Simulation summary

At the HSE06 on r2SCAN geometries level, an H atom (neighbours Ga at 1.56 Å (which has 3 O); nearest O at 2.40 and 2.72 Å) at an O vacancy with one H 3.2 Å away (charge 0; as H on metal; the missing O was bonded to 2 Ga and 1 Zn; the metals nearest to the vacant site are Ga at 1.6 Å, Zn at 1.7 Å, Zn at 2.6 Å, Ga at 3.1 Å and Ga at 3.2 Å) in amorphous Ga-Zn-O with Ga:Zn = 1:1 (remark: not checked against measurements; a learned potential made the glass; this form is never the stable one in HSE06) shows an isotropic ¹H hyperfine coupling of 49.7 MHz, a principal ¹H hyperfine value (smallest in size) of 46.9 MHz, a principal ¹H hyperfine value (middle in size) of 47.5 MHz and a principal ¹H hyperfine value (largest in size) of 54.6 MHz.
According to LAK on r2SCAN geometries, an H atom (neighbours Ga at 1.64 Å (which has 3 O), Ga at 1.73 Å (3 O); nearest O at 2.31 and 2.55 Å) at an O vacancy holding one H (charge 0; as H on metal; the missing O was bonded to 2 Ga and 1 Zn; nearest metals Ga at 1.9 Å, Ga at 2.1 Å, Zn at 2.5 Å, Zn at 2.8 Å and Zn at 2.8 Å) in amorphous Ga-Zn-O with Ga:Zn = 1:5 (remark: not checked against measurements; a learned potential made the glass; it may ionize in a larger cell; this form is never the stable one in HSE06) has an isotropic ¹H hyperfine coupling of 5.5 MHz, a principal ¹H hyperfine value (smallest in size) of 4.4 MHz, a principal ¹H hyperfine value (middle in size) of 4.6 MHz and a principal ¹H hyperfine value (largest in size) of 7.4 MHz.
At the HSE06 on r2SCAN geometries level, an H atom (neighbours Zn at 1.61 Å (which has 3 O), Zn at 2.21 Å (4 O), In at 2.34 Å (6 O); nearest O at 2.34 and 2.52 Å) at an O vacancy with one H 4.3 Å away (charge 0; as H on metal; the missing O was bonded to 2 In and 2 Zn; the metals nearest to the vacant site are Zn at 1.9 Å, In at 2.1 Å, Zn at 2.2 Å, Zn at 2.6 Å and Zn at 3.2 Å) in amorphous multicomponent oxide with In, Ga and Zn cations in a mole ratio of 1:1:2 (remark: not checked against measurements; a learned potential made the glass; it may ionize in a larger cell; this form is never the stable one in HSE06) shows an isotropic ¹H hyperfine coupling of 25.3 MHz, a principal ¹H hyperfine value (smallest in size) of 24.5 MHz, a principal ¹H hyperfine value (middle in size) of 24.7 MHz and a principal ¹H hyperfine value (largest in size) of 26.9 MHz.
According to HSE06 on r2SCAN geometries, an H atom (neighbours Zn at 1.62 Å (which has 3 O), In at 1.97 Å (6 O); nearest O at 2.52 and 2.67 Å) at an O vacancy holding one H (charge 0; as H on metal; the missing O was bonded to 2 In and 2 Zn; nearest metals In at 2.0 Å, Zn at 2.1 Å, Zn at 2.3 Å, In at 2.6 Å and Zn at 2.7 Å) in amorphous In-Zn-O with In:Zn = 1:3 (remark: not checked against measurements; a learned potential made the glass; it may ionize in a larger cell; this form is never the stable one in HSE06) has an isotropic ¹H hyperfine coupling of 11 MHz, a principal ¹H hyperfine value (smallest in size) of 10.0 MHz, a principal ¹H hyperfine value (middle in size) of 10.5 MHz and a principal ¹H hyperfine value (largest in size) of 12.5 MHz.
At the LAK on r2SCAN geometries level, an H atom (neighbours Zn at 1.73 Å (which has 4 O), In at 2.03 Å (5 O); nearest O at 2.66 and 2.68 Å) at an O vacancy holding one H (charge 0; as H on metal; the missing O was bonded to 3 In and 1 Zn; nearest metals Zn at 2.3 Å, In at 2.3 Å, In at 2.3 Å, In at 2.6 Å and In at 3.0 Å) in amorphous multicomponent oxide with In, Ga and Zn cations in a mole ratio of 1:3:6 (remark: not checked against measurements; a learned potential made the glass; it may ionize in a larger cell; this form is never the stable one in HSE06) shows an isotropic ¹H hyperfine coupling of 64.4 MHz, a principal ¹H hyperfine value (smallest in size) of 60.9 MHz, a principal ¹H hyperfine value (middle in size) of 61.8 MHz and a principal ¹H hyperfine value (largest in size) of 70.5 MHz.
According to DFT-r2SCAN, an H atom (neighbours Zn at 1.68 Å (which has 3 O), Zn at 1.77 Å (3 O), In at 2.44 Å (4 O); nearest O at 2.59 and 2.69 Å) at an O vacancy with one H 2.0 Å away (charge 0; as H on metal; the missing O was bonded to 1 In, 1 Ga and 1 Zn; the metals nearest to the vacant site are Ga at 1.7 Å, In at 2.3 Å, Zn at 2.6 Å, Zn at 2.9 Å and Ga at 3.4 Å) in amorphous multicomponent oxide with In, Ga and Zn cations in a mole ratio of 2:1:1 (remark: not checked against measurements; a learned potential made the glass; this form is never the stable one in HSE06) has an isotropic ¹H hyperfine coupling of 92.1 MHz, a principal ¹H hyperfine value (smallest in size) of 88.5 MHz, a principal ¹H hyperfine value (middle in size) of 90.0 MHz and a principal ¹H hyperfine value (largest in size) of 97.8 MHz.
At the LAK on r2SCAN geometries level, an H atom (neighbours Zn at 1.61 Å (which has 3 O), Zn at 1.66 Å (3 O); nearest O at 2.54 and 2.55 Å) at an O vacancy holding one H (charge 0; as H on metal; the missing O was bonded to 2 In and 2 Zn; nearest metals Zn at 1.8 Å, Zn at 2.1 Å, In at 2.5 Å, In at 2.8 Å and In at 3.1 Å) in amorphous In-Zn oxide (In:Zn = 2:1) (remark: not checked against measurements; a learned potential made the glass; it may ionize in a larger cell; this form is never the stable one in HSE06) shows an isotropic ¹H hyperfine coupling of 36.2 MHz, a principal ¹H hyperfine value (smallest in size) of 34.0 MHz, a principal ¹H hyperfine value (middle in size) of 34.3 MHz and a principal ¹H hyperfine value (largest in size) of 40.2 MHz.
According to DFT-r2SCAN, an H atom (neighbours Ga at 1.58 Å (which has 3 O); nearest O at 2.79 and 2.84 Å) at an O vacancy holding one H (charge 0; as H on metal; the missing O was bonded to 3 Ga; nearest metals Ga at 2.2 Å, Ga at 2.3 Å, Ga at 2.4 Å, Ga at 2.7 Å and Zn at 3.0 Å) in amorphous Ga-Zn-O with Ga:Zn = 2:1 (remark: not checked against measurements; a learned potential made the glass; this form is never the stable one in HSE06) has an isotropic ¹H hyperfine coupling of 35.9 MHz, a principal ¹H hyperfine value (smallest in size) of 32.6 MHz, a principal ¹H hyperfine value (middle in size) of 34.4 MHz and a principal ¹H hyperfine value (largest in size) of 40.6 MHz.
According to LAK on r2SCAN geometries, an H atom (neighbours Zn at 1.75 Å (which has 3 O), Zn at 1.80 Å (3 O); nearest O at 2.70 and 2.79 Å) at an O vacancy holding one H (charge 0; as H on metal; the missing O was bonded to 1 In and 3 Zn; nearest metals Zn at 1.9 Å, Zn at 2.2 Å, Zn at 2.2 Å, In at 2.7 Å and Zn at 3.1 Å) in amorphous In-Zn oxide (In:Zn = 1:5) (remark: not checked against measurements; a learned potential made the glass; it may ionize in a larger cell; this form is never the stable one in HSE06) has an isotropic ¹H hyperfine coupling of 21.7 MHz, a principal ¹H hyperfine value (smallest in size) of 19.9 MHz, a principal ¹H hyperfine value (middle in size) of 20.0 MHz and a principal ¹H hyperfine value (largest in size) of 25.1 MHz.
At the LAK on r2SCAN geometries level, an H atom (neighbours In at 1.79 Å (which has 4 O), Zn at 2.12 Å (4 O); nearest O at 2.37 and 2.58 Å) at an O vacancy with one H 2.7 Å away (charge 0; as H on metal; the missing O was bonded to 1 In, 1 Ga and 2 Zn; the metals nearest to the vacant site are Ga at 1.7 Å, In at 2.0 Å, Zn at 2.8 Å, Zn at 3.0 Å and Zn at 3.0 Å) in amorphous multicomponent oxide with In, Ga and Zn cations in a mole ratio of 3:1:2 (remark: not checked against measurements; a learned potential made the glass; it may ionize in a larger cell; this form is never the stable one in HSE06) shows an isotropic ¹H hyperfine coupling of 98 MHz, a principal ¹H hyperfine value (smallest in size) of 97.0 MHz, a principal ¹H hyperfine value (middle in size) of 98.0 MHz and a principal ¹H hyperfine value (largest in size) of 100 MHz.
At the LAK on r2SCAN geometries level, an H atom (neighbours Ga at 1.54 Å (which has 3 O); nearest O at 2.86 and 2.87 Å) at an O vacancy holding one H (charge 0; as H on metal; the missing O was bonded to 3 Ga; nearest metals Ga at 1.6 Å, Ga at 1.8 Å, Ga at 2.3 Å, Ga at 3.3 Å and Ga at 3.7 Å) in amorphous Ga2O3 (remark: not checked against measurements; a learned potential made the glass; this form is never the stable one in HSE06) shows an isotropic ¹H hyperfine coupling of 102 MHz, a principal ¹H hyperfine value (smallest in size) of 99.0 MHz, a principal ¹H hyperfine value (middle in size) of 100 MHz and a principal ¹H hyperfine value (largest in size) of 106 MHz.
According to HSE06 on r2SCAN geometries, an H atom (neighbours Zn at 1.61 Å (which has 3 O), Zn at 1.66 Å (2 O); nearest O at 2.77 and 2.81 Å) at an O vacancy holding one H (charge 0; as H on metal; the missing O was bonded to 1 In and 2 Zn; nearest metals Zn at 1.8 Å, Zn at 1.9 Å, In at 2.7 Å, Zn at 3.2 Å and Zn at 3.7 Å) in amorphous In-Zn-O with In:Zn = 1:1 (remark: not checked against measurements; a learned potential made the glass; this form is never the stable one in HSE06) has an isotropic ¹H hyperfine coupling of 28.1 MHz, a principal ¹H hyperfine value (smallest in size) of 26.2 MHz, a principal ¹H hyperfine value (middle in size) of 26.5 MHz and a principal ¹H hyperfine value (largest in size) of 31.8 MHz.
At the DFT-r2SCAN level, an H atom (neighbours Ga at 1.60 Å (which has 3 O), In at 2.06 Å (5 O); nearest O at 2.66 and 2.69 Å) at an O vacancy holding one H (charge 0; as H on metal; the missing O was bonded to 1 In and 2 Ga; nearest metals Ga at 1.7 Å, In at 2.2 Å, Ga at 2.9 Å, Ga at 3.2 Å and Ga at 3.6 Å) in amorphous In-Ga-Zn oxide (In:Ga:Zn = 1:4:1) (remark: not checked against measurements; a learned potential made the glass; it may ionize in a larger cell; this form is never the stable one in HSE06) shows an isotropic ¹H hyperfine coupling of 4.8 MHz, a principal ¹H hyperfine value (smallest in size) of 3.7 MHz, a principal ¹H hyperfine value (middle in size) of 4.0 MHz and a principal ¹H hyperfine value (largest in size) of 6.7 MHz.
According to DFT-r2SCAN, an H atom (neighbours Zn at 1.64 Å (which has 3 O), Zn at 1.73 Å (3 O); nearest O at 2.58 and 2.68 Å) at an O vacancy with one H 3.9 Å away (charge 0; as H on metal; the missing O was bonded to 1 In and 3 Zn; the metals nearest to the vacant site are In at 1.9 Å, Zn at 1.9 Å, In at 2.4 Å, In at 2.6 Å and Zn at 3.2 Å) in amorphous In-Zn oxide (In:Zn = 1:2) (remark: not checked against measurements; a learned potential made the glass; it may ionize in a larger cell; this form is never the stable one in HSE06) has an isotropic ¹H hyperfine coupling of 10.6 MHz, a principal ¹H hyperfine value (smallest in size) of 9.7 MHz, a principal ¹H hyperfine value (middle in size) of 9.9 MHz and a principal ¹H hyperfine value (largest in size) of 12.4 MHz.